- ordered PuSb₀.₇₅P₀.₂₅ (Pm3̄m): HSE12s (remark: doubtful: it includes the strain energy of another functional's geometry) ΔE_mix vs. Fm3̄m PuSb and Fm3̄m PuP -276.9 meV atom⁻¹